Calculated properties

Si(001)-2x1:Cl, reaction Si2H6(g) + Cl* → SiH3* + SiH3Cl(g) (exchange with a surface group; the two bonds swap partners) at a surface Si atom, 2.36 nm² cell by rev-vdW-DF2//r2SCAN+rVV10 (remark: not checked against measurements) => ΔE‡ (from the adsorbed state) 2.27 eV, E$_{TS}$ − E(separated reactants) 2.05 eV, reverse activation barrier measured from the adsorbed final state 2.19 eV
α-cristobalite SiO2(101) with 4.9 F per nm², etch step (*O)SiF3 + H2O(g) → *OH + SiF3(OH)(g) (H2O breaking the last Si-O back bond; once the site has reacted with 2 HF), 1.63 nm² cell by HSE06-D3(BJ)//r2SCAN+rVV10 with a CCSD(T) cluster correction (remark: r2SCAN+rVV10 missed its lab check on barriers) => barrier height ΔE‡ above the adsorbed pre-reaction complex 1.53 eV, energy of the transition state with respect to the infinitely separated reactants 1.03 eV, E(TS) − E(adsorbed products) 1.35 eV
bare Ge(100), with buckled dimers (p(2×2)), reaction PH3 → PH2* + H*, 1.28 nm² cell by HSE06-D3(BJ)//r2SCAN+rVV10 (remark: r2SCAN+rVV10 missed its lab check on barriers; a lower path may exist) => barrier height measured from the adsorbed state 0.73 eV, energy of the transition state with respect to the separated reactants -0.40 eV
chlorine-passivated Si$_{0.5}$Ge$_{0.5}$(100)-2×1 surface with a single Cl bonded to every dimer atom, etch step (*Ge)SiCl3 + *Ge-Cl → *Ge-*Ge + SiCl4(g), where the two that stay were already bonded before the step (SiCl4 leaving, with a neighbour's Cl; once the site has reacted with 2 HCl), at the Si that starts bonded to Cl at 2.03, Cl at 2.03, Cl at 2.04 and Ge at 2.43 Å, whose 2.43 Å bond breaks, 1.22 nm² cell by rev-vdW-DF2//r2SCAN+rVV10 (remark: r2SCAN+rVV10 missed its lab check on barriers; includes the strain of a crowded layer; one random arrangement of the alloy) => activation barrier 0.94 eV